Calculated properties

With PBEsol, we obtain for ZnMn2GeO6 (space group R3) a volume of 9.9 Å³ per atom.
With PET-OMAD-S (machine-learned potential), we obtain for Zn2Al3 (space group P-3m1) an elastic constant C11 of 69.65 GPa, an elastic constant C12 of 98.38 GPa, an elastic constant C13 of 52.81 GPa, an elastic constant C33 of 86.92 GPa and an elastic constant C44 of -1.07 GPa.
Calculations on orthorhombic-I ZrO2 (space group Pbca) with G0W0+BSE yield a refractive index at 589 nm with excitons of 2.328. Experiment gives ZrO2 (phase not stated) a refractive index of 2.05 (at 525 nm, approximate, for 500-550 nm).
Calculations on SrAg2SnS4 (space group I222) (-2.4% uniaxial strain along [010], other dimensions held) with PBEsol (remark: doubtful: the gap is so narrow that the bands may be crossed or inverted) yield a calculated smallest direct gap of 0.550 eV.
Calculations on Cu2CdTiTe4 (space group I-42m) with PET-OMat-S (machine-learned potential) yield a lowest optical phonon at the zone centre (negative if imaginary) of 41.16 cm⁻¹.
With rVV10, we obtain for C13H6Cl2N3O2 (space group P2_1/c) (-1.5% biaxial strain parallel to (001)) an energy relative to the unstrained cell of 0.397 meV/atom and a mean in-plane stress, positive in tension of -0.361 GPa.
Calculations on NiRh3Co4 (space group P4mm) (-0.75% uniaxial strain along [110]) with PBEsol yield a calculated band gap of 0.00 eV.
Calculations on ZrNi2In5 (space group I4/mmm) (+1% biaxial strain parallel to (001)) with vdW-DF2 yield a density of states within about 0.2 eV of the Fermi level of 0.463 states/eV per atom, an energy relative to the unstrained cell of 1.165 meV/atom and a mean in-plane stress, positive in tension of 0.878 GPa.